| compound | case | theory | remark | largest free energy barrier at 25 °C measured from the reactants or any preceding on- or off-pathway minimum [kJ mol⁻¹] |
|---|---|---|---|---|
| Si(OSiH3)2(NH2)-OSiH3 + OH⁻ reaction in water (Si–O cleavage, silicon oxynitride cluster model) | 3 additional explicit water molecules, 1 M etchant, associative mechanism | ωB97M-V/SMD//B3LYP-D4 | this method missed its lab check; probably overstates the barrier, as another protonated group would leave first | 45.1 |